RhPt3Bi4 in P2/m
functional: DFT-r2SCAN
mean Bader charge on rhodium atoms: -0.45 e
mean Bader charge on platinum atoms: -0.71 e
mean Bader charge on bismuth atoms: 0.65 e

HfZr₅N₅ in C2/m
functional: DFT-r2SCAN
mean Bader charge on hafnium atoms: 2.17 e
mean Bader charge on zirconium atoms: 1.55 e
mean Bader charge on nitrogen atoms: -1.99 e